According to r2SCAN+rVV10, Ti-site co-substituted α-PbO2-type TiO2 (1 Al + 1 V, 8-f.u. cell) (most stable configuration found, fully relaxed cell, C2 symmetry) (remark: not checked against measurements; the α-PbO2-type cell's phonons weren't tested) has a smallest unit cell dimension of 4.499 Å, a length of the second-longest cell vector of 4.843 Å, a longest unit-cell edge of 5.465 Å, a formula-unit volume of 29.77 Å³ and a maximum atomic displacement from ideal positions of 0.15 Å. At the transition-state theory on r2SCAN+rVV10 level, the reaction SiHCl3(g) → SiHCl2* + Cl* (dissociative adsorption) at the two atoms of one dimer (bare Si and bare Si) on hydrogen-covered Si0.25Ge0.75 (001) surface with 2×1 periodicity, apart from the reaction site (2.51 nm² supercell) (remark: this method missed its lab check on barriers; one random arrangement of the alloy) shows a base-10 logarithm of the per-site rate (s⁻¹, per free site) of barrier crossing from the gas at 1 Torr and 300 °C of 1.8, a base-10 logarithm of the per-site rate (s⁻¹, per free site) of barrier crossing from the gas at 1 Torr and 400 °C of 1.7, a base-10 logarithm of the per-site rate (s⁻¹, per free site) of barrier crossing from the gas at 1 Torr and 500 °C of 1.7, a log10 of the surface reaction rate constant in s⁻¹, starting from the adsorbed state, at 300 °C of 9.9, a log10 of the surface reaction rate constant in s⁻¹, starting from the adsorbed state, at 400 °C of 10.2 and a log10 of the surface reaction rate constant in s⁻¹, starting from the adsorbed state, at 500 °C of 10.4.